We ran rev-vdW-DF2 on IrCp(CO) adsorbed on Ir(111) and found that its shortest Ir(adsorbate)–Ir(surface) bond length is 2.58 angstrom, its smallest bond length between C of the adsorbate and Ir of the surface is 1.95 angstrom, its max. Ir-C bond length (adsorbate) is 2.26 angstrom, its maximum C–C bond distance in the adsorbate is 1.44 angstrom and its d_C–O of the adsorbed species is 1.18 angstrom.